Crystal & Space group & System & Theory & Remark & Distance between the Cu-Cu neighbours that the load stretches most (at 33% tensile strain) [Å] & Distance between the Cu-Cu neighbours that the load stretches most (at 36% tensile strain) [Å] & Distance between the Cu-Cu neighbours that the load stretches most (at 39% tensile strain) [Å] & Distance between the Cu-Cu neighbours that the load stretches most (at 42% tensile strain) [Å] & Distance between the Cu-Cu neighbours that the load stretches most (at 45% tensile strain) [Å] & Distance between the Cu-Cu neighbours that the load stretches most (at 48% tensile strain) [Å] \\
\hline
Cu (copper) & No. 225 & one-dimensional strain normal to (110), laterally clamped & r2SCAN & past the first instability in r2SCAN & 3.361 & 3.436 & 3.512 & 3.588 & 3.664 & 3.740 \\